DFT results

NaMnTeO₆ in P3̄1c, no. 163; r²SCAN; computed band gap 0.1 eV
SrCa2Ir in Cmcm; r²SCAN; states at the Fermi level per eV per atom of its element (Sr 4d) 0.57; states at the Fermi level per eV per atom of its element (Ca 3d) 0.34; states at the Fermi level per eV per atom of its element (Ir 5d) 0.27